First-principles data

interstitial B at the coincidence interface of tetragonal MoSi2(110) with bcc Ta(110), most stable solute site, one solute atom every 1.06 nm², 3:7 match of surface cells, rotated 24.7°, Ta strained 1.4% and -3.1% in-plane by r²SCAN (remark: an idealized interface, with no sites tried inside the Ta) -> minimum B-Si distance from the solute 1.96 Å, minimum B-Ta distance from the solute 2.26 Å, minimum B-Mo distance from the solute 2.51 Å, Bader charge of solute B -2.12 e, Voronoi atomic volume of segregated B 9.9 Å3